Calculated properties

formula, case, theory, ZPE(TS) − ZPE(adsorbed reactants) [eV], vibrational zero-point contribution to the saddle-point energy relative to the reactants at infinite separation [eV], ZPE correction to the pre-reaction adsorption energy [eV], "zero-point contribution to the reaction energy, with reactants and products each at infinite separation [eV]"
"hydroxylated α-cristobalite SiO2(101) (single silanols, 4.9 OH/nm²)", "reaction O-H* + Ta(OEt)5 → O-Ta(OEt)4* + EtOH (first ligand exchange), cell area 1.63 nm²", r²SCAN+rVV10, -0.06, -0.07, -0.01, 0.00